Calculated properties

SrSbAs (space group Cm, #8) by r2SCAN+rVV10 → Sr 4d partial density of states at the Fermi level per eV per Sr atom 0.12, Sb 5s partial density of states at the Fermi level per eV per Sb atom 0.006, Sb 5p partial density of states at the Fermi level per eV per Sb atom 0.16, As 4s partial density of states at the Fermi level per eV per As atom 0.008, As 4p partial density of states at the Fermi level per eV per As atom 0.16